DFT results

crystal & system & theory & remark & equivalent single-line IR intensity of the bleach (peak-height basis, per cell) [km/mol] \\
\hline
a-SiO$_2$ (4.1 OH/nm²) & loss peak (mostly the O-H stretch of hydrogen-bonded OH bonded to Si) in the infrared difference spectrum (after less before, reacting groups only, field normal to the surface, 20 cm-1 line width) of the step O-H* + O-HfI3* → (O)2HfI2* + HI (earlier: HfI4 binds at O-H and loses I as HI), 1.5 nm² cell & r2SCAN+rVV10 & not checked against measurements; one small patch, and a learned potential made the glass; the product may have lower forms & 25 \\